First-principles data

crystal	space group	case	functional	defect formation energy [eV]
trigonal NbWIrO9 (niobium tungsten iridium oxide)	No. 143	neutral vacant oxygen site (next to 1 Nb and 1 W), 36-atom cell, from the pure elements	DFT (PBEsol)	0.63
IrCo2Ni3Si6	Pmm2	neutral Ir vacancy, 48-atom cell, from the pure elements	DFT (PBEsol)	1.62